Formula	Symmetry	Case	Theory	Formation energy [eV]
AlCuZr	P-6m2	neutral boron in an interstitial position (B_{i}), 36-site supercell, all Δμ = 0 relative to the elemental phases	r²SCAN	0.20